Simulation summary

compound, space group, case, method, mean radial shift ⟨Δr⟩ of the defect's first neighbours (negative if inward) [Å], maximum host-atom displacement [Å]
ordered CsCl0.75Br0.25, Pm-3m, "neutral Cs vacancy (next to 2 Br and 4 Cl), 32-atom supercell", DFT (r2SCAN), 0.152, 0.205